DFT results

Crystal  Space group  Case  Functional  Formation energy [eV per atom]  observed
Sr5Ga6O14  P2_1/c  -  DFT-HSE06  -2.4  -
Ga8Zr32BN24  P-6m2  no spin  DFT-r2SCAN  -1.6  -
Pb4GeTe5  R-3m  -  r2SCAN+rVV10  -0.4  -
Zr27Ti26C54P  P-1  NSP calculation  DFT-r2SCAN  -0.9  -
HfTeSe4  P2/m  -  r2SCAN+rVV10  -0.8  -
CsIrP  P4/nmm  -  vdW-DF3-opt2  -0.6  -
lead(II,IV) oxide (Pb3O4)  Pbam  -  DFT-HSE06  -0.9  Pb3O4 (red lead, P42/mbc): formation enthalpy = -171.7 kcal/mol (298 K)
Eu2Zn2P3  C2/m  -  r2SCAN+rVV10  -1.0  -
Zr2Ni12P7  P-6  -  DFT-r2SCAN  -0.8  -
NdGa6  P4/nbm  -  r2SCAN+rVV10  -0.4  -
LiScO2  I41/amd  -  DFT-r2SCAN  -3.2  -
CaYIn6  P4/mmm  -  DFT-r2SCAN  -0.5  -
Ti5VC4  C2/m  -  DFT-r2SCAN  -0.8  -
Cd2PbAs4  Pnma  -  DFT-r2SCAN  -0.1  -
BaPt3Ga2  P6/mmm  -  DFT-r2SCAN  -0.9  -
TiV2Mo  Immm  -  DFT-r2SCAN  0.0  -